Simulation summary

With r2SCAN+D3(BJ), we obtain for LiIn3 (Pm-3m) (remark: doubtful) a mean Fermi velocity of 11.98 10⁵ m/s.
Calculations on Mo1 Nb1 Si6 W1 (Imm2, #44) (pressure: 2 GPa) with PBE yield a density of states within about 0.2 eV of the Fermi level of 0.254 states/eV per atom.